Computed values

Zr2VW3 (space group P4/mmm, #123) was studied in r2SCAN+SOC, where its atomic volume equals 17.3 Å³ per atom.
Within mBEEF, MoCu3Co2 (space group P-6m2, #187) is found to have a magnetic moment of 0.65 Bohr magnetons per atom.
ZrSnPtSe3Te3 (space group Cm, #8) was studied in r2SCAN+D3(BJ), where its density of states N(E) averaged over approximately EF ± 0.4 eV equals 0.183 states/eV per atom.
Cu2GaAlSe4 (space group Aem2, #39) was studied in PBEsol+D3(BJ) (remark: doubtful: it includes the strain energy of another functional's geometry), where its total energy with respect to the I-42m-ordered phase equals 26.20 meV/atom.
Within DFT (r2SCAN), ordered Zn0.375Cd0.625S (space group Pm, #6) is found to have an enthalpy of formation of -0.85 eV atom⁻¹.
SnGe3Se3Te (space group Amm2) (+2% biaxial strain in the (100) plane, other dimensions held) was studied in SevenNet-l3i5 (machine-learned potential), where its E_strain equals 5.349 meV/atom and its average in-plane stress (σxx + σyy)/2 (tensile > 0) equals 1.606 GPa.
Li2InGaS4 (space group I-42m, #121) was studied in PET-MAD-S 1.6+D3(BJ) (machine-learned potential) (remark: without LO-TO splitting), where its maximum zone-center phonon frequency (no LO-TO splitting) equals 408 cm^-1.
Within HSE12s, Fe2Co7Pt3 (space group Cm, #8) (-2% biaxial strain in the (001) plane) is found to have a magnetic moment of 1.82 Bohr magnetons per atom.
Fe3CoMnNi (space group P4mm, #99) (+1.6% biaxial strain in the (001) plane) was studied in PBEsol+SOC, where its magnetic moment equals 1.82 Bohr magnetons per atom.
Within DFT-PBEsol, Ta5WRu6 (space group Immm) (remark: without LO-TO splitting) is found to have a maximum zone-center phonon frequency (no LO-TO splitting) of 252 cm^-1.
CoPt6Fe5 (space group Cmmm, #65) was studied in DFT (r2SCAN), where its density of states N(E) averaged over approximately EF ± 0.4 eV equals 0.540 states/eV per atom, its spin polarisation of the electronic states near the Fermi level equals -46.64 % and its largest on-site spin moment equals 3.285 μB.
Within PET-MAD-S 1.6 (machine-learned potential), L12-ordered AgCu3 is found to have a speed of sound (longitudinal, polycrystalline) of 4.366 km/s, a transverse acoustic velocity vT in polycrystalline form of 2.173 km/s and a θD from the mean sound velocity of 308.9 K.